At the PET-OMat-S (machine-learned potential) level, SrHSBr [P63mc] shows a formation enthalpy of -1.5 eV per atom.

According to DFT-PBEsol, PtNiCuAl3 [P3m1] (ε_[1-100] = -2.4%, uniaxial) has an intrinsic resistivity at 300 K of 10 μΩ·cm.

At the SOGGA level, ordered InAs0.8Sb0.2 [I-4m2] (ε_[001] = +0.8%, uniaxial) shows a theoretical energy band gap of 0.0 eV.

According to r2SCAN+D4, SrCdS2O8 [R-3] (constrained to the SrMgS2O8 lattice) has a theoretical minimum direct band gap of 5.934 eV.

According to MACE-MPA-0 (machine-learned potential), Ti3WCN [Imm2] (remark: without LO-TO splitting) has a highest optical phonon frequency at Γ of 627 cm-1.

At the PET-OMat-S (machine-learned potential) level, ZrAuAl [F-43m] shows a polycrystalline longitudinal sound velocity of 4.627 km s⁻¹, a transverse sound velocity v_t of the polycrystalline aggregate of 2.397 km s⁻¹ and an elastic-constant Debye temperature T_D of 289.1 K.

According to DFT-r2SCAN, B3As2Sb [Imm2] ((010) plane strained biaxially by -1.2%) has an a of 3.452 Å, a lattice constant b of 10.52 Å, a c of 4.890 Å, a density of 5.686 g/cm3, an average nearest-neighbor distance ⟨d_NN⟩ of 2.090 Å and a shortest B nearest-neighbour distance of 2.066 Å.

At the DFT-HSE06 level, Ag2ZnSnS4 (AZTS) [Pc] shows an a of 6.629 Å, a lattice constant b of 6.880 Å, a c of 10.54 Å, a density of 4.693 g/cm3, an average nearest-neighbor distance ⟨d_NN⟩ of 2.413 Å and an angle between the a and c axes of the conventional cell of 129.0 deg. When Ag2ZnSnS4 (pirquitasite, I-4) is measured, the density is 4.822 g/cm³ (X-ray density, natural mineral).